Compound	Space group	Theory	Density [g/cm³]	Energy above competing phases [meV/atom]	Cohesive energy [eV/atom]	States at Fermi level [per eV per atom]
Hf₈P₉Se₇	No. 99	r2SCAN+rVV10	8.81	79	5.53	0.23